Computed values

MgCdCu2 in Fm-3m; DFT-HSE06 (remark: without LO-TO splitting); top zone-centre optical mode: 243 cm^-1
Y2B in R-3m; DFT-PBEsol (remark: without LO-TO splitting); top zone-centre optical mode: 437 cm^-1